| compound | symmetry | system | functional | result |
|---|---|---|---|---|
| YMgAg | P-62m, #189 | (11-21) surface plane | RPBE | E_ads(H) from RPBE -0.777 eV; RPBE adsorption energy of CO -1.47 eV; E_ads(H) − E_ads(CO) (RPBE) 0.69 eV |
| FePd4 | I4/m, #87 | (121) surface plane | RPBE | E_ads(H) from RPBE -0.37 eV |